DFT results

We ran GGA-PBE on RhCoAs (space group Pnma) and found that its D(E) averaged from about 0.4 eV below to about 0.4 eV above E_F is 0.834 states/eV per atom, its spin polarization P close to the Fermi level is -24.21 % and its largest local magnetic moment (spin contribution) is 0.394 μB.

We ran AM05 on wurtzite MnO (ferromagnetic order) and found that its D(E) averaged from about 0.4 eV below to about 0.4 eV above E_F is 0.199 states/eV per atom, its spin polarization P close to the Fermi level is 18.22 % and its largest local magnetic moment (spin contribution) is 3.929 μB. In experiments on MnO (phase not stated), the ordered moment is 4.58 μB (for Mn, type-II antiferromagnetic phase).

When HfTaMoC3 (space group C2/c) is calculated with revTPSS, the D(E) averaged from about 0.4 eV below to about 0.4 eV above E_F is 0.393 states/eV per atom.

When orthorhombic PRuZr is calculated with GGA-PBE, the D(E) averaged from about 0.4 eV below to about 0.4 eV above E_F is 0.553 states/eV per atom.